First-principles data

Calculations on a neutral O self-interstitial in PbFe$_2$HfO$_6$ (No. 38) (supercell size: 30 atoms) with PBEsol+DMFT (remark: not the ground state) yield a maximum long-time d-shell magnetic moment in the paramagnetic phase of 4.690 μ_B and a largest instantaneous d-shell magnetic moment of 4.719 μ_B.

Calculations on a vanadium atom occupying a Ga lattice site in delafossite CuGaO$_2$ (No. 166) (V doping level: 14.3%) with PBEsol+DMFT yield a maximum long-time d-shell magnetic moment in the paramagnetic phase of 2.891 μ_B and a largest instantaneous d-shell magnetic moment of 3.013 μ_B.

With PBEsol+DMFT, we obtain for a neutral Cu-site vacancy in LiCu$_3$MnSe$_4$ (No. 215) (supercell size: 36 atoms) a maximum long-time d-shell magnetic moment in the paramagnetic phase of 3.748 μ_B and a largest instantaneous d-shell magnetic moment of 3.902 μ_B.

Calculations on YNiB$_4$ (No. 139) with PBEsol+DMFT yield a maximum long-time d-shell magnetic moment in the paramagnetic phase of 0.061 μ_B and a largest instantaneous d-shell magnetic moment of 1.066 μ_B.